{"compound": "SnZn3S2Se2", "system": "nanosheet", "method": "DFT-PBE", "remark": "doubtful", "electron affinity χ [eV]": 4.2}
{"compound": "SnGeS2", "system": "sheet, +1.5% uniaxial strain in its plane, at right angles to a shortest lattice vector, other dimensions held", "method": "HSE06@PBE", "electron affinity χ [eV]": 3.6}
{"compound": "HfSeTe", "system": "sheet, +3.6% biaxial strain in its plane", "method": "DFT-HSE06", "electron affinity χ [eV]": 4.7}
{"compound": "SnZrF6", "system": "sheet", "method": "DFT-PBEsol", "electron affinity χ [eV]": 2.0}
{"compound": "BiSbSe3", "system": "nanosheet", "method": "DFT-PBEsol", "electron affinity χ [eV]": 5.2}
{"compound": "antimony selenide", "system": "nanosheet", "method": "r²SCAN+D3(BJ)", "electron affinity χ [eV]": 4.7}
{"compound": "WMo2S6", "system": "nanosheet, biaxially strained in plane by +0.8%", "method": "DFT-PBEsol", "electron affinity χ [eV]": 4.2}
{"compound": "WMoSe4", "system": "nanosheet, biaxially strained in plane by -0.8%", "method": "HSE06@PBE", "electron affinity χ [eV]": 3.3}
{"compound": "SnGeS4", "system": "nanosheet", "method": "MS2", "electron affinity χ [eV]": 5.5}
{"compound": "WSSe", "system": "nanosheet", "method": "DFT (LDA)", "remark": "doubtful", "electron affinity χ [eV]": 4.2}
{"compound": "germanium phosphide", "system": "nanosheet, biaxially strained in plane by +1.5%", "method": "WC", "electron affinity χ [eV]": 4.1}
{"compound": "WMoS4", "system": "nanosheet", "method": "vdW-DF-cx", "electron affinity χ [eV]": 4.3}
{"compound": "BSb", "system": "sheet", "method": "revPBE+D3(BJ)", "electron affinity χ [eV]": 4.2}
{"compound": "BiSb3Te6", "system": "nanosheet", "method": "HSE06@PBE", "electron affinity χ [eV]": 4.0}
{"compound": "WV2MoO10", "system": "sheet, +0.5% biaxial strain in its plane", "method": "DFT-PBE", "electron affinity χ [eV]": 5.4}
{"compound": "ScTeCl", "system": "sheet, +2% uniaxial strain along a shortest lattice vector", "method": "PW91", "electron affinity χ [eV]": 5.0}